formula  functional  length of the breaking Al-N bond in the transition state [angstrom]  magnitude of the TS imaginary frequency with the slab atoms held fixed [cm^-1]  ZPE difference between transition state and initial state [eV]
the reaction Al(N(CH3)2)Cl* → AlCl* + N(CH3)2* on Al-terminated Ni2Al3(10-11)  rev-vdW-DF2  2.97  153  -0.05